Computed values

ScLa (P-6m2) / r²SCAN / ρ0λ within the basal plane: 16.28 10⁻¹⁶ Ω m² / out-of-plane (c-axis) ρλ product: 16.69 10⁻¹⁶ Ω m²
LaPd2Cd (R-3m, No. 166) / r²SCAN / ρ0λ within the basal plane: 11.79 10⁻¹⁶ Ω m² / out-of-plane (c-axis) ρλ product: 26.38 10⁻¹⁶ Ω m²
fcc iridium (Fm-3m, No. 225), -2.25% uniaxial strain along [111], other dimensions held / MGGAC / ρ0λ within the basal plane: 3.703 10⁻¹⁶ Ω m² / out-of-plane (c-axis) ρλ product: 3.839 10⁻¹⁶ Ω m²
CoIrGe2Si2 (R-3m, No. 166) / GGA-PBEsol / ρ0λ within the basal plane: 10.61 10⁻¹⁶ Ω m² / out-of-plane (c-axis) ρλ product: 19.88 10⁻¹⁶ Ω m² / νH: 0.399 / polycrystalline longitudinal sound velocity: 5.030 km/s / shear sound speed (polycrystalline): 2.065 km/s / Debye temperature (elastic): 283.3 K
fcc calcium (Fm-3m, No. 225), +1.5% uniaxial strain along [111] / GGA-PBEsol / ρ0λ within the basal plane: 11.43 10⁻¹⁶ Ω m² / out-of-plane (c-axis) ρλ product: 12.91 10⁻¹⁶ Ω m² / strain energy Es: 0.991 meV atom⁻¹ / uniaxial normal stress (compression negative): 0.532 GPa
V2PdN (R3m) / r²SCAN / ρ0λ within the basal plane: 10.23 10⁻¹⁶ Ω m² / out-of-plane (c-axis) ρλ product: 19.78 10⁻¹⁶ Ω m²
Ru3Ir2Ag (P3m1) / GGA-PBEsol / ρ0λ within the basal plane: 4.426 10⁻¹⁶ Ω m² / out-of-plane (c-axis) ρλ product: 13.06 10⁻¹⁶ Ω m² / νH: 0.280 / polycrystalline longitudinal sound velocity: 5.628 km/s / shear sound speed (polycrystalline): 3.112 km/s / Debye temperature (elastic): 427.5 K
trigonal barium disilicide (P-3m1, No. 164), +1.5% biaxial strain in the (0001) plane / GGA-PBEsol / ρ0λ within the basal plane: 16.81 10⁻¹⁶ Ω m² / out-of-plane (c-axis) ρλ product: 25.95 10⁻¹⁶ Ω m² / strain energy Es: 4.229 meV atom⁻¹ / average of the two in-plane principal stresses (tension taken as positive): 1.672 GPa
YHfZr (P3m1) / r²SCAN / ρ0λ within the basal plane: 10.65 10⁻¹⁶ Ω m² / out-of-plane (c-axis) ρλ product: 11.11 10⁻¹⁶ Ω m²
La2SbTe (R-3m, No. 166) / SG4 / ρ0λ within the basal plane: 21.35 10⁻¹⁶ Ω m² / out-of-plane (c-axis) ρλ product: 20.06 10⁻¹⁶ Ω m²
BaPtCu4 (P-6m2) / GGA-PBEsol / ρ0λ within the basal plane: 25.97 10⁻¹⁶ Ω m² / out-of-plane (c-axis) ρλ product: 17.37 10⁻¹⁶ Ω m² / νH: 0.332 / polycrystalline longitudinal sound velocity: 4.010 km/s / shear sound speed (polycrystalline): 2.010 km/s / Debye temperature (elastic): 262.7 K
TiZn (P4/mmm, No. 123) / r2SCAN+SOC / ρ0λ within the basal plane: 7.895 10⁻¹⁶ Ω m² / out-of-plane (c-axis) ρλ product: 13.07 10⁻¹⁶ Ω m²
AuCu2Sn (I-4m2, No. 119) / GGA-PBEsol / ρ0λ within the basal plane: 10.23 10⁻¹⁶ Ω m² / out-of-plane (c-axis) ρλ product: 11.30 10⁻¹⁶ Ω m² / νH: 0.418 / polycrystalline longitudinal sound velocity: 3.655 km/s / shear sound speed (polycrystalline): 1.369 km/s / Debye temperature (elastic): 185.9 K
SrCuGe2 (R-3m, No. 166) / r²SCAN / ρ0λ within the basal plane: 17.24 10⁻¹⁶ Ω m² / out-of-plane (c-axis) ρλ product: 24.72 10⁻¹⁶ Ω m²
AuCuGa (P3m1, No. 156) / r²SCAN / ρ0λ within the basal plane: 9.387 10⁻¹⁶ Ω m² / out-of-plane (c-axis) ρλ product: 11.17 10⁻¹⁶ Ω m²
Zn3C (R-3m, No. 166) / GGA-PBEsol / ρ0λ within the basal plane: 7.995 10⁻¹⁶ Ω m² / out-of-plane (c-axis) ρλ product: 11.97 10⁻¹⁶ Ω m²
CuAg (P-6m2, No. 187), on the lattice of PdAg / r²SCAN / ρ0λ within the basal plane: 7.713 10⁻¹⁶ Ω m² / out-of-plane (c-axis) ρλ product: 9.111 10⁻¹⁶ Ω m²
SrRu2GeP (I4mm, No. 107) / GGA-PBEsol / ρ0λ within the basal plane: 20.06 10⁻¹⁶ Ω m² / out-of-plane (c-axis) ρλ product: 11.91 10⁻¹⁶ Ω m² / νH: 0.211 / polycrystalline longitudinal sound velocity: 5.049 km/s / shear sound speed (polycrystalline): 3.057 km/s / Debye temperature (elastic): 385.4 K
CaNi2Al (R-3m) / r²SCAN / ρ0λ within the basal plane: 7.755 10⁻¹⁶ Ω m² / out-of-plane (c-axis) ρλ product: 35.12 10⁻¹⁶ Ω m²
NbSn2 (I4/mmm) / BEEF-vdW / ρ0λ within the basal plane: 15.42 10⁻¹⁶ Ω m² / out-of-plane (c-axis) ρλ product: 22.41 10⁻¹⁶ Ω m²
ScVN2 (R-3m, No. 166), on the lattice of ScTiN2 / r²SCAN / ρ0λ within the basal plane: 9.944 10⁻¹⁶ Ω m² / out-of-plane (c-axis) ρλ product: 20.52 10⁻¹⁶ Ω m²
NiGaSb (R-3m, No. 166) / GGA-PBEsol / ρ0λ within the basal plane: 11.69 10⁻¹⁶ Ω m² / out-of-plane (c-axis) ρλ product: 10.25 10⁻¹⁶ Ω m² / νH: 0.369 / polycrystalline longitudinal sound velocity: 4.296 km/s / shear sound speed (polycrystalline): 1.958 km/s / Debye temperature (elastic): 252.4 K
Ta (Im-3m), +2% uniaxial strain along [001] / LAK / ρ0λ within the basal plane: 4.757 10⁻¹⁶ Ω m² / out-of-plane (c-axis) ρλ product: 5.147 10⁻¹⁶ Ω m² / strain energy Es: 3.005 meV atom⁻¹ / uniaxial normal stress (compression negative): 2.463 GPa
ZrHfRu (I4mm) / r²SCAN / ρ0λ within the basal plane: 8.253 10⁻¹⁶ Ω m² / out-of-plane (c-axis) ρλ product: 20.21 10⁻¹⁶ Ω m²